Calculated properties

Formula	Space group	Case	Method	Remark	Result
monoclinic LaPbO2Cl (001)	P21/m	15.8 Å thick	WC	-	electron affinity χ 2.12 eV
tetragonal LiFeCl4 (100)	I-4	11.1 Å thick	r2SCAN meta-GGA	-	ionization energy 8.17 eV
cubic TmAuSn	F-43m	zirconium substitutional on thulium, site fraction 1/8	DFT (PBEsol)	-	substitutional energy 0.26 eV
WMoAl2	P4mm	(110) surface, 4.6 Å film	r2SCAN meta-GGA	-	E_surf 1.88 J m-2
Heusler MnCo2Si	Fm-3m	Au substituting for Si, 1 in 8	BEEF-vdW	-	DOS near EF (about ±0.4 eV) 0.454 states/eV per atom; spin polarization near the Fermi level 55.57 %; total spin moment per cell 37.15 μ_B; maximum local spin moment 3.052 μ_B
tetragonal Sr2Pd3AuGa4	P-4m2	neutral interstitial gold, supercell of 30 atoms	DFT (PBEsol)	-	DOS near EF (about ±0.4 eV) 0.466 states/eV per atom
tetragonal ordered BiOCl0.5Br0.5	P4mm	cadmium substitutional on bismuth (site 2 of 2), site fraction 1/8	r²SCAN+D3(BJ)	-	length of lattice vector a 3.876 Å; unit cell dimension c 7.799 Å; average of the 4 shortest interatomic distances from the doping site 2.379 Å; relative variation of the volume per atom -1.073 %
tetragonal Cu4MnSe4 (001)	I-42m	22.2 Å thick	BLYP	-	magnetization M 0.33 μB per atom
L12 NbRu3	-	palladium substitutional on niobium, site fraction 1/8	r2SCAN meta-GGA	-	length of lattice vector a 3.865 Å; average of the 12 shortest interatomic distances from the doping site 2.697 Å; relative variation of the volume per atom -0.492 %
tetragonal CaCuSn	P4/nmm	nickel substitutional on copper, site fraction 1/8	HISS	-	DOS near EF (about ±0.4 eV) 0.393 states/eV per atom
tetragonal FeCuO (110)	P4/nmm	8.0 Å thick	HSE06 hybrid DFT	not the ground state	magnetization M 1.32 μB per atom
Ca3Cu4	R-3	neutral C interstitial, 28-atom cell, Cu-rich	DFT (PBEsol)	-	E_f 1.22 eV